optPBE-vdW predicts that LiHTe (Ama2) (remark: without LO-TO splitting) has a highest zone-center phonon of 1986 cm-1.
r2SCAN+D3(BJ) gives TiTe2 (P6_3mc) (+3% biaxial strain in the (0001) plane) (remark: without LO-TO splitting) a highest zone-center phonon of 264 cm-1.
vdW-DF2 gives AlWNb (Cmcm) a volume of 17.3 Å³/atom.
SevenNet-l3i5 (machine-learned potential) gives TaGaSrS5 (C2/c) a lowest optical phonon at the zone centre (negative if imaginary) of -36.95 cm⁻¹.
RPA@r2SCAN predicts that ordered Mo0.5W0.5SiC2 (P3m1) has a formation energy of 0.21 eV/atom.
HSE06 hybrid DFT gives HfZrPt2Ga4 (Amm2) a lowest optical phonon at the zone centre (negative if imaginary) of 80.35 cm⁻¹.
EAM (force field) gives Pt2PdFe (P4/mmm) a lowest optical phonon at the zone centre (negative if imaginary) of 110.8 cm⁻¹.
HSE06 hybrid DFT gives Hg2Zn (P-3m1) a formation energy of 0.06 eV/atom.
HSE06 hybrid DFT gives ordered Cd0.5Zn0.5O (R3m) a calculated band gap of 1.23 eV.
PET-OMAD-S (machine-learned potential) predicts that SrRu2Si2 (I4/mmm) has a volume of 17.6 Å³/atom.
rev-vdW-DF2 predicts that Sc2RuPd (P4/mmm) (remark: without LO-TO splitting) has a highest zone-center phonon of 322 cm-1.
DFT-LDA predicts that Al3Ni2Rh (P4/mmm) has a density of states within about 0.2 eV of the Fermi level of 0.368 states/eV per atom.